We ran DFT (r2SCAN) on Ge23Se (space group P1) (far pair) and found that its shortest distance between the two Se atoms is 3.886 Å.